formula; symmetry; case; functional; remark; result
ordered Hf₀.₅Ti₀.₅N; R3̄m, no. 166; -; optB88-vdW; -; "electronic density of states near the Fermi level (within about 0.2 eV) 0.405 states/eV per atom; Fermi-surface average of v_F 6.206 10⁵ m/s"
BaCaZn(110) surface; P4/mmm, no. 123; 5.5 Å film; DFT (LDA); doubtful; electronic density of states near the Fermi level (within about 0.2 eV) 0.894 states/eV per atom
Ni₃Fe(110) surface; P4/mmm, no. 123; 3.5 Å film; HSE12s; -; "electronic density of states near the Fermi level (within about 0.2 eV) 0.191 states/eV per atom; DOS spin polarization near E_F 43.63 %; maximum local spin moment 3.434 μ_B"
Mg₇Pd₂Ag(112̄0) surface; P3m1, no. 156; 6.9 Å film; DFT (PBEsol); doubtful: the cell's symmetry or starting geometry may have kept it from a lower structure; electronic density of states near the Fermi level (within about 0.2 eV) 0.502 states/eV per atom
YMn₂GeSi; -; slab model of the (100) surface, about 8 Å thick; DFT (r2SCAN); -; "electronic density of states near the Fermi level (within about 0.2 eV) 0.526 states/eV per atom; DOS spin polarization near E_F 14.39 %; maximum local spin moment 3.744 μ_B"
Cr₂Ta₂C₃(001) surface; C2/m, no. 12; 9.7 Å film; PBEsol+SOC; -; "electronic density of states near the Fermi level (within about 0.2 eV) 0.564 states/eV per atom; maximum local spin moment 0.896 μ_B; maximum absolute m_orb over all atomic sites 0.004 μ_B"
BaIrNiAs2; I-4m2; (100) surface, 6.0 Å film; DFT (PBEsol); -; electronic density of states near the Fermi level (within about 0.2 eV) 0.357 states/eV per atom
Au₆In₂Sn(010) surface; C2/m, no. 12; 8.0 Å film; WC; doubtful; electronic density of states near the Fermi level (within about 0.2 eV) 0.330 states/eV per atom
Ta₂Al₃; -; slab model of the (100) surface, about 9 Å thick, with Ru for the outermost Al; DFT (PBEsol); -; electronic density of states near the Fermi level (within about 0.2 eV) 0.679 states/eV per atom
Mg₆Si₂N(111) surface; Fm3̄m, no. 225; 4.9 Å film; DFT (LDA); doubtful; electronic density of states near the Fermi level (within about 0.2 eV) 0.409 states/eV per atom
Ta₅S₈; C2/m, no. 12; two-dimensional structure, 1 layer; r²SCAN-L; -; electronic density of states near the Fermi level (within about 0.2 eV) 0.286 states/eV per atom
MgTiCuIn; P4mm, no. 99; -; BLYP; -; "electronic density of states near the Fermi level (within about 0.2 eV) 0.796 states/eV per atom; Fermi-surface average of v_F 2.765 10⁵ m/s"
IrCo4; I4/mmm; (101) surface, 7.6 Å film; DFT (PBEsol); -; "electronic density of states near the Fermi level (within about 0.2 eV) 1.349 states/eV per atom; DOS spin polarization near E_F -45.91 %; maximum local spin moment 1.885 μ_B"
Zr₂MoSi₆(001) surface; C222, no. 21; 13.4 Å film; DFT (PBEsol); -; electronic density of states near the Fermi level (within about 0.2 eV) 0.451 states/eV per atom
DyCo₂Ge₂; I4/mmm, no. 139; -; DFT (PBEsol); -; "electronic density of states near the Fermi level (within about 0.2 eV) 1.598 states/eV per atom; DOS spin polarization near E_F -56.86 %; maximum local spin moment 4.727 μ_B"
Hf₂TiN(010) surface; Immm, no. 71; 4.1 Å film; r²SCAN+SOC; -; electronic density of states near the Fermi level (within about 0.2 eV) 0.551 states/eV per atom
Sr2Ga2Ge; C2/m; -; r²SCAN+D3(BJ)-ATM; -; electronic density of states near the Fermi level (within about 0.2 eV) 0.310 states/eV per atom
TaNbMoMn; P4mm; -; MS0; -; "electronic density of states near the Fermi level (within about 0.2 eV) 0.741 states/eV per atom; Fermi-surface average of v_F 4.595 10⁵ m/s"
YZrB₄(112̄0) surface; P6/mmm, no. 191; 8.0 Å film; HSEsol; -; electronic density of states near the Fermi level (within about 0.2 eV) 0.317 states/eV per atom
Co₂PtNi₂; -; slab model of the (110) surface, about 7 Å thick (on the ordered crystal's own axes), with Pd for the outermost Pt; DFT (PBEsol); -; "electronic density of states near the Fermi level (within about 0.2 eV) 1.284 states/eV per atom; DOS spin polarization near E_F -64.18 %; maximum local spin moment 1.879 μ_B"
NbSn₂(100) surface; I4/mmm, no. 139; 7.3 Å film; HSEsol; -; electronic density of states near the Fermi level (within about 0.2 eV) 0.420 states/eV per atom
Mg₂Pd₂Ga₃(001) surface; C2/m, no. 12; 12.4 Å film; r²SCAN+SOC; doubtful; electronic density of states near the Fermi level (within about 0.2 eV) 0.333 states/eV per atom
La₂SnO(001) surface; P4/nmm, no. 129; 9.2 Å film; DFT (PBEsol); -; electronic density of states near the Fermi level (within about 0.2 eV) 0.256 states/eV per atom
NbW₂Mo(110) surface; Fm3̄m, no. 225; 9.0 Å film; DFT (PBEsol); doubtful; electronic density of states near the Fermi level (within about 0.2 eV) 0.700 states/eV per atom